DFT results

CaV2O5 (space group P21/m), Ag substitutional on vanadium (Ag_V), 1 in 8 | DFT (PBEsol) | substitution energy E_sub: 4.73 eV
La3Pt2NiZnSn2(010) surface (space group Amm2), 19.4 Å film | r2SCAN meta-GGA | E_vac − E_F: 2.60 eV
BeGeN2 (space group Pna21), (010) surface, 14.8 Å film | r2SCAN meta-GGA | surface energy per unit area: 2.13 J m-2
Pd5Sn (space group R32) | rev-vdW-DF2 | electronic DOS in a window of about ±0.4 eV centered on the Fermi energy: 0.829 states/eV per atom